Relaxed structures from a DFT study of the aqueous cleavage of the Sn-O bond of Sn(OH)F2-OSn(OH)3 (a cluster model of SnO2) by F⁻; 3 further explicit waters

They can include metastable forms and fragments. Learned potentials proposed many of the starting structures.

The reactants' complex (3 F, 10 H, 8 O and 2 Sn atoms, charge -1, singlet), relaxed in B3LYP-D4 in a continuum of water:
23
pbc="F F F"
O -0.869 3.34 -0.213
Sn -0.932 1.47 -0.903
O 0.688 0.716 -1.847
O -2.201 0.11 -0.116
O 0.195 1.016 0.875
Sn 1.049 -0.744 1.624
O -0.763 -1.75 1.053
F 0.196 -0.433 3.407
F 1.724 -2.542 2.179
F 0.099 -3.136 -0.789
O 1.647 -1.243 -0.393
O 2.745 0.26 2.002
O -2.025 1.948 -2.544
H -1.339 3.94 -0.815
H 0.531 0.594 -2.798
H -2.91 -0.129 -0.736
H -1.419 -1.104 0.64
H 1.1 -2.07 -0.675
H 0.523 1.81 1.328
H 3.361 -0.283 2.52
H -0.519 -2.413 0.292
H 1.364 -0.512 -1.028
H -2.244 1.156 -3.062

The products' complex (3 F, 10 H, 8 O and 2 Sn atoms, charge -1, singlet), relaxed in B3LYP-D4 in a continuum of water:
23
pbc="F F F"
O 1.548 2.987 -1.371
Sn -0.046 1.777 -1.029
O -1.653 0.318 -0.816
O 0.929 0.17 -1.75
O -0.123 1.911 0.974
Sn 0.318 -2.129 1.611
O -1.489 -1.257 1.134
F 2.056 -3.083 1.957
F -0.227 -2.437 3.527
F -0.458 -3.919 1.098
O 0.932 -2.091 -0.51
O 1.247 -0.377 1.906
O -1.413 2.737 -2.128
H 1.332 3.917 -1.192
H -1.582 -0.342 -0.006
H 1.84 0.399 -2
H -2.182 -1.93 1.043
H 0.44 -2.713 -1.072
H 0.478 2.61 1.282
H 0.698 0.387 1.624
H -2.537 0.719 -0.776
H 0.916 -1.188 -0.983
H -1.022 3.534 -2.523

An intermediate (3 F, 10 H, 8 O and 2 Sn atoms, charge -1, singlet), relaxed in B3LYP-D4 in a continuum of water:
23
pbc="F F F"
O 0.436 1.272 -1.389
Sn 1.031 -0.817 -0.97
O 1.356 -2.702 -0.309
O 1.749 -0.011 0.939
O -0.83 -0.876 0.043
Sn -1.914 0.396 1.377
O -0.175 0.676 2.434
F -2.373 -1.242 2.452
F -3.018 1.52 2.629
F -3.539 0.058 0.239
O -1.37 2.014 0.233
O 2.897 -0.338 -1.607
O 0.183 -1.371 -2.727
H 1.184 1.891 -1.357
H 2.229 -3.013 -0.597
H 2.361 0.737 0.835
H -0.165 0.144 3.246
H 2.961 -0.471 -2.566
H -1.389 -1.581 -0.321
H -2.13 2.387 -0.241
H 1.006 0.291 1.598
H -0.297 1.64 -0.758
H -0.193 -0.602 -3.184

An intermediate (3 F, 10 H, 8 O and 2 Sn atoms, charge -1, singlet), relaxed in B3LYP-D4 in a continuum of water:
23
pbc="F F F"
O 1.213 -1.33 -0.697
Sn 1.075 0.19 0.948
O 1.114 1.295 2.653
O 0.902 -1.722 2.235
O -0.907 -0.002 0.86
Sn -2.188 0.04 -0.676
O -1.136 -1.42 -1.681
F -3.453 -1.271 0.178
F -3.422 0.194 -2.265
F -3.212 1.582 0.128
O -0.995 1.564 -1.753
O 3.062 -0.192 1.022
O 1.162 1.725 -0.44
H 1.889 -1.12 -1.363
H 0.217 1.585 2.881
H 0.063 -2.193 2.088
H -1.249 -1.362 -2.642
H 3.48 0.377 1.686
H -1.428 2.432 -1.806
H -0.084 1.705 -1.28
H 1.605 -2.376 2.079
H 0.315 -1.406 -1.19
H 1.977 1.703 -0.965

A reactant or product on its own (2 F, 4 H, 5 O and 2 Sn atoms, singlet), relaxed in B3LYP-D4 in a continuum of water:
13
pbc="F F F"
O -2.413 0.898 -1.633
Sn -1.031 -0.276 -0.866
O -1.092 -1.823 -2.082
O -1.227 -0.654 1.08
O 0.736 0.644 -0.894
Sn 1.937 0.837 0.63
O 1.206 0.173 2.323
F 3.65 0.002 0.233
F 2.52 2.685 0.798
H -2.528 1.71 -1.109
H -0.416 -2.485 -1.855
H -1.66 -1.507 1.259
H 0.316 -0.203 2.116
